DFT results

Q: What does r²SCAN give for Mg1 O2 Zn1 (112) (No. 122)?
A: The surface energy is 1.67 J/m².